DFT results

Ti2Ta2C3 [C2/m]; DFT (r2SCAN); volume: 12.1 Å^3/atom
WSi₂N₄ [R3̄m, no. 166]; DFT (r2SCAN); volume: 10.6 Å^3/atom
NaSrTeF [P4/nmm, no. 129]; r2SCAN+rVV10; volume: 24.4 Å^3/atom
Sc₁₆Ge₁₁Se [P4̄, no. 81]; DFT (r2SCAN); volume: 20.0 Å^3/atom
Sc7GaN7 [P4/mmm]; DFT (r2SCAN); volume: 11.8 Å^3/atom
Be₃AlAsTe₃ [P3m1, no. 156]; r2SCAN+rVV10; volume: 22.6 Å^3/atom
Ag₆BiO₈(CO₃) [Cc, no. 9]; r2SCAN+rVV10; volume: 12.9 Å^3/atom
SrLaMgTaO₆ [P2₁, no. 4]; DFT (r2SCAN); volume: 12.7 Å^3/atom
InAlSi2Se6 [P4/mbm]; r2SCAN+rVV10; volume: 28.8 Å^3/atom
LaTa₃W₃MoS₁₄ [P6̄, no. 174]; r2SCAN+rVV10; volume: 20.6 Å^3/atom
Cs₂PdTe₂ [Immm, no. 71]; r2SCAN+rVV10; volume: 37.8 Å^3/atom
YNiO3 [Pnma]; DFT (r2SCAN); volume: 10.5 Å^3/atom
Li₂Hf₂Ti₂O₉ [P3̄c1, no. 165]; DFT (r2SCAN); volume: 11.4 Å^3/atom
Mn₂FeNiGe₂ [P2₁/m, no. 11]; DFT (r2SCAN); volume: 13.3 Å^3/atom
RaTiN₂ [I4̄2d, no. 122]; r2SCAN+rVV10; volume: 17.7 Å^3/atom
Ta₃Nb₂S₂ [I4/mmm, no. 139]; DFT (PBEsol); volume: 16.6 Å^3/atom